Calculated properties

With r2SCAN, we obtain for interstitial Cl in a stack of amorphous HfO2 between TiN(001) electrodes with 5.2 more O per nm² (2.3 Å from the electrode's outer plane at interface 1, 8.6×10¹³ per cm²) (remark: one site in one model; the defect moves or rebonds away from this site; includes a wider rearrangement of the stack; only its sign was checked against measurements) a change in n-type Schottky barrier height, ΔSBH_n (positive with rising EWF) of -0.18 eV.
With PBEsol, we obtain for La_Al in the TiN(001)/a-Al2O3/TiN(001) stack (3.0 Å from the outermost electrode plane at interface 1, site bonded to 4 O, 8.6×10¹³ cm⁻²) (remark: one site in one model; includes a wider rearrangement of the stack; only its sign was checked against measurements) a change in n-type Schottky barrier height, ΔSBH_n (positive with rising EWF) of 0.10 eV.
Calculations on F interstitial in an Ru(0001)/amorphous HfO2/Ru(0001) stack (in the electrode, 2.7 Å from interface 1, 10.5×10¹³ cm⁻²) with HSE06 (remark: one site in one model; run without spin; only its sign was checked against measurements) yield a change in n-type Schottky barrier height, ΔSBH_n (positive with rising EWF) of 0.05 eV.
With PBEsol, we obtain for interstitial H in a stack of orthorhombic Hf0.5Zr0.5O2 between TiN(111) electrodes (2.6 Å inside the electrode from interface 1, 6.3×10¹³ per cm²) (remark: one site in one model; the oxide holds a little charge at the Fermi level; only its sign was checked against measurements) a change in n-type Schottky barrier height, ΔSBH_n (positive with rising EWF) of -0.01 eV.
With HSE06, we obtain for F on O's site in a stack of orthorhombic Hf0.5Zr0.5O2 between W(001) electrodes (2.1 Å from the electrode's outer plane at interface 1, at a site bonded to 2 Hf + 1 W, 7.5×10¹³ per cm²) (remark: one site in one model; only its sign was checked against measurements) a change in n-type Schottky barrier height, ΔSBH_n (positive with rising EWF) of -0.09 eV.
Calculations on H interstitial in an Mo(110)/amorphous Al2O3/Mo(110) stack (1.3 Å from the outermost atomic plane of the electrode at interface 1, 8.9×10¹³ cm⁻²) with PBEsol (remark: one site in one model; only its sign was checked against measurements) yield a change in n-type Schottky barrier height, ΔSBH_n (positive with rising EWF) of 0.00 eV.
With LAK, we obtain for an oxygen vacancy in an Mo(110)/m-HfO2(010)/Mo(110) electrode stack (in monoclinic HfO2, 4.0 Å from the outermost electrode layer at interface 1, site with 4 Hf nearest neighbours, areal density 9.4×10¹³ cm⁻²) (remark: one site in one model; only its sign was checked against measurements) a change in n-type Schottky barrier height, ΔSBH_n (positive with rising EWF) of 0.00 eV.
With LAK, we obtain for O_N in the TaN(001)/a-HfO2/TaN(001) stack with 4.8 excess O per nm² (electrode side of interface 1, 4.4 Å from the interface, 6 Ta neighbours, 8.0×10¹³ /cm²) (remark: one site in one model; only its sign was checked against measurements) a change in n-type Schottky barrier height, ΔSBH_n (positive with rising EWF) of 0.00 eV.
With HSE06, we obtain for La_Hf in the Ti3AlC(001)/a-HfO2/Ti3AlC(001) stack (at interface 1, 2.7 Å away from the last atomic plane of the electrode, bonded to 1×Al and 5×O, 7.2×10¹³ cm⁻²) (remark: one site in one model; run without spin; only its sign was checked against measurements) a change in n-type Schottky barrier height, ΔSBH_n (positive with rising EWF) of 0.13 eV.
Calculations on interstitial H in a heterostructure of monoclinic HfO2(010) between Pt(111) electrodes (1.7 Å from the outermost atomic plane of the electrode at interface 1, 9.4×10¹³ cm⁻²) with HSE06 (remark: one site in one model; run without spin; only its sign was checked against measurements) yield a change in n-type Schottky barrier height, ΔSBH_n (positive with rising EWF) of -0.05 eV.
With HSE06, we obtain for Al_N in the TiN(001)/m-ZrO2(010)/TiN(001) stack (2.4 Å from the outermost electrode plane at interface 1, site bonded to 5 Ti, 9.2×10¹³ cm⁻²) (remark: one site in one model; the defect moves or rebonds away from this site; includes another atom's leaving its site; includes a wider rearrangement of the stack; only its sign was checked against measurements) a change in n-type Schottky barrier height, ΔSBH_n (positive with rising EWF) of -0.11 eV.
Calculations on substitutional Al on the W site in the W(110)/amorphous SiO2/W(110) stack with 1.8 extra O atoms per nm² (at interface 1, in the electrode monolayer next to the oxide, with 2 O–defect and 8 W–defect bonds, 8.8×10¹³ cm⁻²) with HSE06 (remark: one site in one model; only its sign was checked against measurements) yield a change in n-type Schottky barrier height, ΔSBH_n (positive with rising EWF) of 0.05 eV.
With r2SCAN, we obtain for Mg replacing Al in amorphous Al2O3 between ruthenium (0001) electrodes (at interface 1, 2.4 Å away from the last atomic plane of the electrode, bonded to 3×O and 2×Ru, 10.5×10¹³ cm⁻²) (remark: one site in one model; only its sign was checked against measurements) a change in n-type Schottky barrier height, ΔSBH_n (positive with rising EWF) of 0.27 eV.
With LAK, we obtain for O vacancy in amorphous SiO2 stack with TaN(001) electrodes and 4.0 extra O per nm² (at interface 1, 2.2 Å away from the last atomic plane of the electrode, bonded to 1×Si and 1×Ta, 8.0×10¹³ cm⁻²) (remark: one site in one model; only its sign was checked against measurements) a change in n-type Schottky barrier height, ΔSBH_n (positive with rising EWF) of 0.25 eV.
With PBEsol, we obtain for substitutional Cl_O in the a-HfO2-based stack between W(110) electrodes, O excess 6.2 nm⁻² (at interface 1, 1.6 Å away from the last atomic plane of the electrode, bonded to 1×Hf and 2×W, 8.8×10¹³ cm⁻²) (remark: one site in one model; includes a wider rearrangement of the stack; only its sign was checked against measurements) a change in n-type Schottky barrier height, ΔSBH_n (positive with rising EWF) of -0.10 eV.
Calculations on interstitial oxygen in an a-Ta2O5 stack contacted on both sides by TiN(001) electrodes (1.9 Å from the outermost atomic plane of the electrode at interface 2, 8.6×10¹³ cm⁻²) with HSE06 (remark: one site in one model; only its sign was checked against measurements) yield a change in n-type Schottky barrier height, ΔSBH_n (positive with rising EWF) of 0.07 eV.
With LAK, we obtain for an O vacancy in a stack of amorphous HfO2 and amorphous SiO2 between TiN(001) electrodes with 1.7 more O per nm² (at interface 1 (electrode/amorphous HfO2), 2.1 Å from the electrode's outer plane, bonded to 2 Hf and 1 Ti, 8.6×10¹³ per cm²) (remark: one site in one model; the defect moves or rebonds away from this site; only its sign was checked against measurements) a change in n-type Schottky barrier height, ΔSBH_n (positive with rising EWF) of 0.03 eV.
Calculations on oxygen vacancy defect in an amorphous SiO2 capacitor with top and bottom Pt(111) electrodes (3.8 angstrom from the electrode's outer atomic plane at interface no. 1, inside non-crystalline SiO2, bonding partners 2 Si, 9.9×10¹³ per square centimetre) with r2SCAN (remark: one site in one model; includes a wider rearrangement of the stack; only its sign was checked against measurements) yield a change in n-type Schottky barrier height, ΔSBH_n (positive with rising EWF) of 0.01 eV.
Calculations on La on Al's site in a stack of amorphous Al2O3 between TaN(001) electrodes with 4.8 more O per nm² (2.6 Å from the electrode's outer plane at interface 1, at a site bonded to 4 O, 8.0×10¹³ per cm²) with r2SCAN (remark: one site in one model; includes a wider rearrangement of the stack; only its sign was checked against measurements) yield a change in n-type Schottky barrier height, ΔSBH_n (positive with rising EWF) of 0.35 eV.